DFT results

Re replacing Al (Re_Al) in ordered In₀.₁₂₅Al₀.₈₇₅N [Cm] (ordered alloy, 4-fold N-coordinated 4b site, mean host bond length 1.90 Å, pure-element chemical potentials) was studied in HSE (remark: a hybrid suits this metal reservoir poorly; not checked against measurements), where its formation energy with Fermi level in mid gap equals 5.95 eV, its most stable charge with Fermi level in mid gap equals 1 e, its formation energy with Fermi level at valence band top (charge +4) equals 0.69 eV, its formation energy with Fermi level at valence band top (charge +3) equals 0.81 eV, its formation energy with Fermi level at valence band top (charge +2) equals 1.47 eV and its formation energy with Fermi level at valence band top (charge +1) equals 3.68 eV.

Within HSE, C replacing O (C_O) in B-niobium(V) oxide [C2/c] (Wyckoff position 8f, coordinated by 2 Nb at 1.94 Å on average, all Δμ = 0) (remark: a lower state may be missing; an unsure finite-size correction; not checked against measurements) is found to have a formation energy with Fermi level in mid gap of 0.24 eV.

Within HSE, P replacing O (P_O) in ferroelectric lithium tantalate [R3c] (Δμi = 0 for all elements, relative to the elemental phases) (remark: an unsure finite-size correction; not checked against measurements) is found to have a formation energy with Fermi level in mid gap of 2.11 eV.

Within r2SCAN+rVV10 with HSE06 band edges, Ar in an interstitial position (Arᵢ) in wurtzite cadmium sulphide [P6₃mc] (Δμi = 0 for all elements, relative to the elemental phases) (remark: a lower state may be missing; not checked against measurements) is found to have a formation energy with Fermi level in mid gap of 2.09 eV and a most stable charge with Fermi level in mid gap of 0.00 e.

Ag replacing B (Ag_B) in Al₇BN₈ [Cm] (ordered structure, atoms exchanged with the bulk elements) was studied in rev-vdW-DF2 with HSE06 band edges (remark: not converged with the cell's size; not checked against measurements), where its formation energy with Fermi level in mid gap equals 3.53 eV and its most stable charge with Fermi level in mid gap equals -2 e.

Nb replacing La (Nb_La) in C-type lanthana (at the 24d position, 6 × O at ⟨d⟩ = 2.45 Å, all Δμ = 0 relative to the elements) was studied in rev-vdW-DF2 with HSE06 band edges (remark: not checked against measurements), where its formation energy with Fermi level in mid gap equals 1.41 eV and its most stable charge with Fermi level in mid gap equals 2 e.

Gd on Ga's site in GaAl7N8 [Cm] (an ordered alloy, with the pure elements as reservoirs) was studied in r2SCAN with HSE06 band edges (remark: not converged with the cell's size; the guest's 4f shell is frozen; not checked against measurements), where its formation energy with Fermi level in mid gap equals 0.11 eV and its most stable charge with Fermi level in mid gap equals 0.00 e.

Cl on S's site in galena (PbS) [Fm-3m] (with the pure elements as reservoirs) was studied in r2SCAN+rVV10 with HSE06 band edges (remark: not checked against measurements), where its formation energy with Fermi level in mid gap equals -0.86 eV and its most stable charge with Fermi level in mid gap equals 1 e.

Within r2SCAN with HSE06 band edges, Li in an interstitial position (Liᵢ) in ordered Hf₀.₅Zr₀.₅O₂ [Cmmm] (Δμi = 0 for all elements, relative to the elemental phases) (remark: a lower state may be missing; not checked against measurements) is found to have a formation energy with Fermi level in mid gap of -1.79 eV and a most stable charge with Fermi level in mid gap of 1 e.

Within rev-vdW-DF2 with HSE06 band edges, Ru replacing Al (Ru_Al) in ordered In₀.₂₅Al₀.₇₅As [P4̄3m] (ordered structure, atoms exchanged with the bulk elements) (remark: not checked against measurements) is found to have a formation energy with Fermi level in mid gap of 2.94 eV and a most stable charge with Fermi level in mid gap of 0.00 e.

Er on Ba's site in rhombohedral BaTiO3 [R3m] (with the pure elements as reservoirs) was studied in r2SCAN with HSE06 band edges (remark: the guest's 4f shell is frozen; not checked against measurements), where its formation energy with Fermi level in mid gap equals -1.35 eV and its most stable charge with Fermi level in mid gap equals 1 e.

A gadolinium-on-germanium substitution in Ge4SeS3 [P-1] (chemically ordered alloy, 2i position bonded to 3 sulfur atoms at 2.44 Å on average, referenced to the pure elemental phases) was studied in r2SCAN+rVV10 with HSE06 band edges (remark: not converged with the cell's size; the guest's 4f shell is frozen; not checked against measurements), where its formation energy with Fermi level in mid gap equals -4.00 eV and its most stable charge with Fermi level in mid gap equals 1 e.

Within rev-vdW-DF2 with HSE06 band edges, Ge replacing Bi (Ge_Bi) in BiSbTe₃ [P2/m] (ordered structure, atoms exchanged with the bulk elements) (remark: an unsure finite-size correction; not checked against measurements) is found to have a formation energy with Fermi level in mid gap of 0.21 eV and a most stable charge with Fermi level in mid gap of -1 e.

Within r2SCAN with HSE06 band edges, Ir replacing In (Ir_In) in wurtzite indium(III) nitride (Δμi = 0 for all elements, relative to the elemental phases) (remark: an unsure finite-size correction; not checked against measurements) is found to have a formation energy with Fermi level in mid gap of 1.64 eV and a most stable charge with Fermi level in mid gap of 2 e.

Within HSE, Be on In's site in InAl3P4 [P-43m] (an ordered alloy, with the pure elements as reservoirs) (remark: not checked against measurements) is found to have a formation energy with Fermi level in mid gap of 0.27 eV, a most stable charge with Fermi level in mid gap of -1 e and a formation energy with Fermi level at valence band top (charge -1) of 1.47 eV.

Li in an interstitial position (Liᵢ) in ordered Mg₀.₁₂₅Zn₀.₈₇₅Se [F4̄3m] (ordered structure, atoms exchanged with the bulk elements) was studied in rev-vdW-DF2 with HSE06 band edges (remark: a lower state may be missing; not checked against measurements), where its formation energy with Fermi level in mid gap equals -1.10 eV and its most stable charge with Fermi level in mid gap equals 1 e.

Mn in an interstitial position (Mnᵢ) in Bi₃SbTe₆ [R3̄m] (ordered structure, atoms exchanged with the bulk elements) was studied in r2SCAN+rVV10 with HSE06 band edges (remark: a lower state may be missing; not checked against measurements), where its formation energy with Fermi level in mid gap equals -0.32 eV and its most stable charge with Fermi level in mid gap equals 2 e.

Within r2SCAN+rVV10 with HSE06 band edges, Pd replacing Mg (Pd_Mg) in ordered Mg₀.₅Zn₀.₅Se [P4̄m2] (ordered structure, atoms exchanged with the bulk elements) (remark: not checked against measurements) is found to have a formation energy with Fermi level in mid gap of 3.82 eV and a most stable charge with Fermi level in mid gap of 0.00 e.

Mo in an interstitial position (Moᵢ) in ordered Ga₀.₇₅Al₀.₂₅P [P4̄3m] (ordered structure, atoms exchanged with the bulk elements) was studied in r2SCAN with HSE06 band edges (remark: a lower state may be missing; not checked against measurements), where its formation energy with Fermi level in mid gap equals 3.42 eV and its most stable charge with Fermi level in mid gap equals 0.00 e.

Within HSE, Pd replacing B (Pd_B) in zinc-blende boron phosphide (Δμi = 0 for all elements, relative to the elemental phases) (remark: a hybrid suits this metal reservoir poorly; not checked against measurements) is found to have a formation energy with Fermi level in mid gap of 3.80 eV, a most stable charge with Fermi level in mid gap of 0.00 e, a formation energy with Fermi level at valence band top (charge +2) of 3.06 eV, a formation energy with Fermi level at valence band top (charge +1) of 3.07 eV, a formation energy with Fermi level at valence band top (charge 0) of 3.80 eV and a formation energy with Fermi level at valence band top (charge -1) of 5.21 eV.

Within r2SCAN with HSE06 band edges, Er replacing Ga (Er_Ga) in 3C-gallium(III) phosphide (Δμi = 0 for all elements, relative to the elemental phases) (remark: the guest's 4f shell is frozen; not checked against measurements) is found to have a formation energy with Fermi level in mid gap of -0.21 eV and a most stable charge with Fermi level in mid gap of 0.00 e.

Sb replacing P (Sb_P) in ordered In₀.₅Al₀.₅P [P4̄m2] (Δμi = 0 for all elements, relative to the elemental phases) was studied in HSE (remark: not checked against measurements), where its formation energy with Fermi level in mid gap equals 1.00 eV, its most stable charge with Fermi level in mid gap equals 0.00 e and its formation energy with Fermi level at valence band top (charge 0) equals 1.00 eV.

Ca on Ge's site in rutile GeO2 [P42/mnm] (with the pure elements as reservoirs) was studied in r2SCAN with HSE06 band edges (remark: not checked against measurements), where its formation energy with Fermi level in mid gap equals 1.72 eV and its most stable charge with Fermi level in mid gap equals -2 e.

Within rev-vdW-DF2 with HSE06 band edges, Au on Ce's site in ceria (CeO2) [Fm-3m] (with the pure elements as reservoirs) (remark: not checked against measurements) is found to have a formation energy with Fermi level in mid gap of 12.00 eV and a most stable charge with Fermi level in mid gap of -1 e.

Vanadium replacing Mo in 2H-molybdenum ditelluride (Δμi = 0 for all elements, relative to the elemental phases) was studied in r2SCAN+rVV10 with HSE06 band edges (remark: not checked against measurements), where its formation energy with Fermi level in mid gap equals -0.17 eV and its most stable charge with Fermi level in mid gap equals -1 e.

Within HSE, H in an interstitial position (Hᵢ) in ordered PbZr₀.₅Ti₀.₅O₃ [R3m] (Δμi = 0 for all elements, relative to the elemental phases) (remark: a lower state may be missing; not checked against measurements) is found to have a formation energy with Fermi level in mid gap of -0.10 eV.

Within rev-vdW-DF2 with HSE06 band edges, Ce replacing Al (Ce_Al) in YAl₃N₄ [Cm] (ordered alloy, Wyckoff position 2a, coordinated by 4 N at an average distance of 1.96 Å, chemical potentials referenced to the elemental phases) (remark: not converged with the cell's size; not checked against measurements) is found to have a formation energy with Fermi level in mid gap of 0.77 eV and a most stable charge with Fermi level in mid gap of 1 e.

Within HSE, vanadium replacing Bi in rhombohedral bismuth(III) selenide (Δμi = 0 for all elements, relative to the elemental phases) (remark: a hybrid suits this metal reservoir poorly; not checked against measurements) is found to have a formation energy with Fermi level in mid gap of -1.62 eV, a most stable charge with Fermi level in mid gap of 0.00 e, a formation energy with Fermi level at valence band top (charge 0) of -1.62 eV and a formation energy with Fermi level at valence band top (charge -1) of -1.07 eV.

Within HSE, Ir replacing Y (Ir_Y) in rhombohedral yttrium oxyfluoride [R3̄m] (Δμi = 0 for all elements, relative to the elemental phases) (remark: a hybrid suits this metal reservoir poorly; not checked against measurements) is found to have a formation energy with Fermi level in mid gap of 10.45 eV, a most stable charge with Fermi level in mid gap of -1 e, a formation energy with Fermi level at valence band top (charge +3) of 4.93 eV, a formation energy with Fermi level at valence band top (charge +2) of 5.77 eV, a formation energy with Fermi level at valence band top (charge 0) of 10.64 eV and a formation energy with Fermi level at valence band top (charge -1) of 13.76 eV.

Within rev-vdW-DF2 with HSE06 band edges, Rh replacing Ga (Rh_Ga) in ordered Ga₀.₈₇₅Al₀.₁₂₅As [F4̄3m] (ordered alloy, Wyckoff position 4a, coordinated by 4 As at an average distance of 2.46 Å, chemical potentials referenced to the elemental phases) (remark: not checked against measurements) is found to have a formation energy with Fermi level in mid gap of 1.74 eV and a most stable charge with Fermi level in mid gap of 0.00 e.

Nb replacing Ga (Nb_Ga) in luzonite-type Ga₀.₇₅Al₀.₂₅As (ordered structure, atoms exchanged with the bulk elements) was studied in r2SCAN with HSE06 band edges (remark: not checked against measurements), where its formation energy with Fermi level in mid gap equals 1.71 eV and its most stable charge with Fermi level in mid gap equals 0.00 e.

Ag replacing Al (Ag_Al) in ordered In₀.₇₅Al₀.₂₅As [P4̄3m] (ordered structure, atoms exchanged with the bulk elements) was studied in HSE (remark: not checked against measurements), where its formation energy with Fermi level in mid gap equals 2.98 eV, its most stable charge with Fermi level in mid gap equals -2 e, its formation energy with Fermi level at valence band top (charge -1) equals 3.52 eV and its formation energy with Fermi level at valence band top (charge -2) equals 4.02 eV.